Computed values

- clean GaAs(111)B-2×2, reaction Ga(C2H5)3(g) → Ga(C2H5)2* + C2H5* (dissociative adsorption) at two atoms of one trimer (bare As and bare As), 1.66 nm² cell: r²SCAN+rVV10 Ga-As distance at the transition state (a bond that the reaction forms) 2.60 Å, C-As distance at the transition state (a bond that the reaction forms) 2.39 Å, Ga-C distance at the transition state (a bond that the reaction breaks) 2.36 Å, lower bound on the transition state's imaginary frequency 141 cm-1
- clean Ag(111), ordered monolayer of the phosphonic acid C12H11O3P (R-PO(OH)2 → RPO3H* + ½ H2, R = biphenyl-4-yl), surface density 3.47 molecules per nm², 1 in each cell: rev-vdW-DF2 (remark: this kind of calculation missed its lab check; such tilts were far too large) tilt of the tails from the surface normal 34 degrees
- bare monoclinic HfO$_2$($\bar{1}$11) slab, one impact of a neutral 25 eV O atom, incidence along the surface normal, impact parameter 0.80 Å with respect to O at 1.2 Å depth and 1.59 Å with respect to Hf at 1.2 Å depth, surface temperature 0 K, depth counted downward from the top host atom: r²SCAN molecular dynamics (remark: one trajectory, not a mean) kinetic energy of the projectile (at 0.5 fs) 25.08 eV, kinetic energy of the projectile (at 4.1 fs) 25.20 eV, kinetic energy of the projectile (at 7.7 fs) 25.40 eV, kinetic energy of the projectile (at 11.3 fs) 25.46 eV, kinetic energy of the projectile (at 15 fs) 25.16 eV, kinetic energy of the projectile (at 18.7 fs) 17.04 eV
- amorphous In-Ga-Zn-O (In:Ga:Zn = 4:1:1), Zn atom (neighbours O at 1.88, 2.00 and 2.06 Å; H at 1.62 Å; nearest metal In at 3.02 Å; 1.62 Å from the defect) at an O vacancy holding one H (charge -1; as H on metal; the missing O was bonded to 3 In and 1 Zn; nearest metals In at 1.9 Å, Zn at 2.2 Å, In at 2.3 Å, In at 2.5 Å and Ga at 3.2 Å): r2SCAN (remark: such values missed their lab check; a learned potential made the glass; it may ionize in a larger cell; metals trap two of the electrons, and in HSE06 such forms are almost never as stable as charge +1) quadrupole coupling C_Q of ⁶⁷Zn -20.7 MHz, field-gradient asymmetry η 0.81
- amorphous In-Ga-Zn-O (In:Ga:Zn = 10:1:1), O atom (bonded to 3 In and 1 Ga; 3.26 Å from the defect) at an O vacancy (charge +2; the missing O was bonded to 4 In; nearest metals In at 2.0 Å, In at 2.2 Å, In at 2.3 Å, In at 2.3 Å and Ga at 3.4 Å): r2SCAN (remark: such values missed their lab check; a learned potential made the glass) quadrupole coupling C_Q of ¹⁷O -2.16 MHz, field-gradient asymmetry η 0.59
- Ge at the Mo(110)/TaN(0001) coincidence interface with Ta-terminated WC-type TaN, solute at the most open of the Mo sites, 1.05 nm² of interface per solute, matching 15:14 surface unit cells, rotated 0.4°, TaN at 1.4% and -0.7% strain: r2SCAN (remark: not checked against measurements; an idealized interface, with no sites tried inside the TaN) segregation energy from a substitutional site in bulk Mo (negative if bound) -0.22 eV
- α-cristobalite SiO2(101) with 4.9 single silanols per nm², etch step (*NH)SiF(CH3)2 + H2O(g) → *NH2 + SiF(CH3)2(OH)(g) (H2O breaking the last Si-N back bond), 1.63 nm² cell: HSE06-D3(BJ)//r²SCAN+rVV10 with a CCSD(T) cluster correction (remark: not checked against measurements) adsorption energy before reaction (negative if bound) -0.51 eV, reaction energy (from the separated reactants to the separated products) 0.00 eV, reaction energy (from the separated reactants to the adsorbed products, before desorption) -0.62 eV, desorption energy of the gaseous product 0.63 eV
- fcc Rh Σ3(112)[1$\bar{1}$0] symmetrical tilt grain boundary with Ni solute, substitutional at the most open Rh site, one solute per 0.71 nm²: r2SCAN (remark: this method missed its lab check) segregation energy from a substitutional site in bulk Rh (negative if bound) 0.04 eV